DFT results

1. Al₇GaAs₄Sb₄ (R3m), point defect S_Sb (site 2 of 4), sublattice concentration 1/12: r²SCAN+SOC (remark: doubtful: it includes the strain energy of another functional's geometry) substitution energy E_sub 0.06 eV
2. ZnAg₂AsS₄ (I4̄), point defect Ge_As, sublattice concentration 1/4: r2SCAN (remark: doubtful: the cells may differ in a second way, such as a distortion that only some of them made, so their differences needn't come from the stated change) substitution energy E_sub -1.90 eV